compound & space group & system & functional & remark & result \\
\hline
cubic Ti$_{3}$InN & #221 & - & PET-OMat-S (machine-learned potential) & - & volume per atom 14.9 A^3/atom \\
cinnabar-type HgTe & - & shear strain of +1.2% between the [11-20] and [0001] directions & optB88-vdW & - & strain energy E$_{s}$ 0.225 meV/atom; shearing stress (τ) 0.182 GPa \\
cubic CuIn$_{2}$ & #225 & - & PBEsol & - & volume per atom 20.5 A^3/atom \\
orthorhombic Ag$_{2}$TiS$_{3}$ & #36 & - & AM05 & - & m$_{h}$* (harmonic average over directions) 0.510 m0 \\
MoTaAlC & P63mc & - & r2SCAN & - & theoretical bandgap 0.00 eV \\
omega-phase Ti & - & [1-100] axis strained uniaxially by +1.2% & PET-MAD-S 1.6 (machine-learned potential) & without LO-TO splitting & highest phonon wavenumber at q = 0 (without LO–TO splitting) 218 cm^-1 \\
MgSc2Ag & Fm-3m & - & PET-OMat-S (machine-learned potential) & - & Hill-averaged shear modulus G$_{H}$ 25.52 GPa; Young's modulus (Voigt–Reuss–Hill average) 67.13 GPa; C11 78.02 GPa; C12 51.83 GPa; C44 39.80 GPa; Poisson's ratio (Voigt–Reuss–Hill average) 0.315 \\
Ba4Mg2BiAsSb2 & Pm & - & HSE06 & - & E$_{form}$ -1.05 eV/atom \\